Calculated properties

1. M'-YTaO4 (space group P2/c), (010) face, 10.8 Å slab: DFT-LDA (remark: doubtful: it includes the strain energy of another functional's geometry) surface energy 1.03 J/m2